{"formula": "BiGaAs2", "sg": "R3m, no. 160", "xc": "DFT-HSE06", "calculated electronic band gap [eV]": 0.00}
{"formula": "L12 Pt3Sn", "case": "uniaxial strain ∥ [111]: -2%", "xc": "AM05", "calculated electronic band gap [eV]": 0.00}
{"formula": "TiPt2S3Se3", "sg": "R3, no. 146", "xc": "r²SCAN+rVV10", "calculated electronic band gap [eV]": 1.00}
{"formula": "CAl4Br6O", "sg": "R3m, no. 160", "xc": "DFT (LDA)", "calculated electronic band gap [eV]": 1.95}
{"formula": "InScZnO4", "sg": "R3m, no. 160", "xc": "B3LYP", "calculated electronic band gap [eV]": 3.80}
{"formula": "copper indium sulfide", "sg": "Aem2, no. 39", "experimental value": "CuInS2 (chalcopyrite, I-42d): band gap = 1.53 eV", "xc": "DFT-HSE06", "calculated electronic band gap [eV]": 0.53}
{"formula": "ordered SrMg0.5Cd1.5", "sg": "Cm, no. 8", "case": "using the Sr2MgAl3 cell parameters", "xc": "DFT (LDA)", "calculated electronic band gap [eV]": 0.00}
{"formula": "La2Al2Pb3Ge", "sg": "P3m1, no. 156", "case": "uniaxial strain ∥ [11-20]: -1.6%", "xc": "DFT-PBEsol", "calculated electronic band gap [eV]": 0.00}